Computed values

formula  system  method  remark  ΔE_b for electron capture, q = -2 (classical, from potential energy curves along the configuration coordinate) [eV]  ΔE_b for e⁻ capture (Marcus), initial charge state -2 [eV]
m-HfO₂  gold replacing hafnium (AuHf), net spin 1 μB at charge -2 and 0 μB at charge -3  DD-r2SCAN  it has rearranged away from the named sites; the carrier changes its orbital on the way; one vibration describes it poorly; such barriers missed their lab check, and real ones can be far lower  0.47  0.04